delta-SnAu (No. 194), (11-24) surface plane / DFT (r2SCAN) / work function φ 4.7 eV
Ti2GaN (P63/mmc), (10-10) surface / DFT (r2SCAN) / work function φ 3.9 eV
Ga2Mn (No. 123), (111) surface plane / DFT (r2SCAN) / work function φ 4.5 eV
CaRu2GeN (Cmcm), (112) surface / DFT (r2SCAN) / work function φ 4.0 eV
Ca5Si3 (No. 140), (001) surface plane / DFT (r2SCAN) / work function φ 3.9 eV
MgCd (Pmma), (100) surface / DFT (r2SCAN) / work function φ 4.0 eV
Ga3Co2 (No. 164), (02-21) surface plane / DFT (r2SCAN) / work function φ 4.4 eV
Ta5Ge3 (No. 140), (101) surface plane / DFT (r2SCAN) / work function φ 3.8 eV
EuPdHg2 (Cmcm), (001) surface / r2SCAN+rVV10 / work function φ 4.0 eV
Ti8C3N2 (No. 12), (110) surface plane / DFT (r2SCAN) / work function φ 3.3 eV
A15 IrTi3 (No. 223), (211) surface plane / DFT (PBEsol) / work function φ 3.9 eV
TaZn3 (Pm-3m), (311) surface / DFT (r2SCAN) / work function φ 4.1 eV